Calculated properties

## gas-phase reaction HF + cyclo[CH2SiH2CH2SiH2] → CH3SiH2CH2SiH2F, second reactant: a molecular model of a carbosilane ring of two Si; surface modeled: a low-k organosilicate
transition-state theory with Eckart tunneling on r2SCAN-D4//ωB97X-D3(BJ) results
remark: not checked against measurements
common logarithm of the high-pressure limiting rate coefficient in cm³ molecule⁻¹ s⁻¹ at 100 °C: -24.2
common logarithm of the high-pressure limiting rate coefficient in cm³ molecule⁻¹ s⁻¹ at 200 °C: -21.8
common logarithm of the high-pressure limiting rate coefficient in cm³ molecule⁻¹ s⁻¹ at 300 °C: -20.2
common logarithm of the high-pressure limiting rate coefficient in cm³ molecule⁻¹ s⁻¹ at 400 °C: -19.0

## InGaZnO$_{4}$ (amorphous, quench rate = 3 K/ps), Ga atom (bonded to 4 O; 2.93 Å from the defect) at interstitial H (charge -1; as H on metal; nearest metals Zn at 1.6 Å, Ga at 2.0 Å, Zn at 2.2 Å, Zn at 2.8 Å and Ga at 2.9 Å)
HSE06 on r2SCAN geometries results
remark: such values missed their lab check; a learned potential made the glass; usually not the lowest form at this charge
C_Q (e²qQ/h) of ⁷¹Ga: -14.0 MHz